Within r2SCAN, PtCu5Al4 [P3m1, No. 156] is found to have a cell volume per atom of 14 Å^3/atom.